Simulation summary

formula; space group; case; functional; volume [Å³/atom]
monoclinic LaCe2Sn3Bi6; C2/m, No. 12; +1% uniaxial strain along [010]; MACE-MPA-0 (machine-learned potential); 29.6